Calculations on Ga_Mg in FeMg2SrH8 [P-3m1] (1 in every 6 substituted) with DFT (PBE) yield a substitution energy of 2.1 eV.
Calculations on Sb_Te (next to 3 Hg and 1 Zn) in ordered Cd0.5Hg0.25Zn0.25Te [P3m1] (1 in every 16 substituted) with DFT (PBEsol) yield a substitution energy of 0.9 eV.
With DFT (PBEsol), we obtain for Al substituting for Zn in Mg2ZnO3 [P2/m] (1 in 8) a substitution energy of -1.6 eV.
With DFT (r2SCAN), we obtain for Sn_Al in AlScO3 [R3c] (1 in every 8 substituted) a substitution energy of 7.1 eV.
With DFT (r2SCAN), we obtain for Si_As (site 5 of 5) in Ga4Ba7As9 [Pmmn] (1 in every 18 substituted) (remark: doubtful: it includes the strain energy of another functional's geometry) a substitution energy of 2.3 eV.
With PBE+D3(BJ), we obtain for Pb_Bi in VBiS4 [P-6m2] (1 in every 4 substituted) a substitution energy of 0.3 eV.
Calculations on Bi substituting for Si (site 2 of 2) in GeSi5N8 [I-4] (1 in 20) with DFT (PBE) yield a substitution energy of 6.3 eV.
With WC, we obtain for Al_Pb in PbCdSTe [R3m] (1 in every 7 substituted) (remark: doubtful: it includes the strain energy of another functional's geometry) a substitution energy of -0.2 eV.
With DFT (PBEsol), we obtain for Al substituting for Si in HfSiC2 [P63mc] (under +0.8% of biaxial strain in the (0001) plane (on the ordered crystal's own axes), 1 in 8) a substitution energy of 0.8 eV.
Calculations on F_O in cuprite-type Ag2O (1 in every 8 substituted) with DFT (PBE) (remark: doubtful) yield a substitution energy of -0.4 eV.
With DFT (PBE), we obtain for As_Si in FeB-type TiSi (1 in every 16 substituted) a substitution energy of 0.4 eV.
Calculations on Rh_Ni (next to 4 Ni and 8 Ru) in Ni4CoRu3 [P2/m] (1 in every 16 substituted) with SevenNet-l3i5 (machine-learned potential) yield a substitution energy of 0.4 eV.